Calculated properties

amorphous InGaZnO4 of low density (4.75 g/cm³), O atom (bonded to 1 In, 1 Ga and 1 Zn at 1.88 to 2.25 Å), defect-free, quenched sample 3 by HSE06 on r2SCAN geometries (remark: such values missed their lab check; a learned potential made the glass) -> oxygen-17 quadrupolar coupling C_Q 3.88 MHz
amorphous HfSiO4, one H2 molecule, at one cell's bottleneck, in a ring of 4 Hf, 2 Si and 6 O atoms, centred 2 Å from the nearest atom of the undisturbed glass, closest contact H to O 2.10 Å by r2SCAN on r2SCAN+rVV10 geometries (remark: not checked against measurements; a learned potential made the glass) -> energy barrier for permeation from the gas phase to the highest saddle point on the most favourable path through the glass 0.53 eV, ETS − E_min for diffusion (TS: highest point of the easiest path through the glass, min: lowest-energy site) 0.65 eV
decomposition of adsorbed CH2C(CH)O to adsorbed CHCO and adsorbed CH2 on the Cu(111) surface by RPBE//rev-vdW-DF2 -> energy barrier for the surface reaction from the adsorbed initial state 0.72 eV
zincite (zinc oxide), diffusion of the Mg_Zn-V_Zn complex, path: the lowest for long-range travel within one plane, charge -2 by r2SCAN (remark: not checked against measurements) -> activation energy for migration 1.01 eV